First-principles data

Compound  Symmetry  Case  Functional  Remark  Isotropic ⁴⁷Ti hyperfine coupling a [MHz]
rutile TiO2  P42/mnm  Re on Ti's site, charge 0, spin 3/2, about D2h symmetry, nucleus: Ti with 6 O at 1.92 to 2.00 Å, 2.99 Å from the atom with the most spin, mean of 2 alike  HSE06  hardly checked against measurements for such a metal; much of the isotropic part may be the PAW potential's error; the orbital term is left out, and may be large  -2.24